First-principles data

- calcite-type MgCO3: HSE06@PBE theoretical energy gap 7.17 eV
- cubic K3Sb: GW (G0W0 from LDA) theoretical energy gap 1.36 eV [experiment: band gap = 1.4 eV (cubic, p-type)]
- VTi2CN2 (P3m1): LDA theoretical energy gap 0.00 eV
- InNaSe2 (R-3m), under biaxial strain of -1.2% in the (0001) plane: HSE06@PBE theoretical energy gap 1.76 eV